YCoNiB2 (I-4m2, tetragonal) was studied in DFT-r2SCAN, where its magnetization M equals 0.00 μB/atom. KSb4F13 (I4/m, tetragonal) was studied in r2SCAN+D3, where its formation energy from the elements equals -2.54 eV/atom.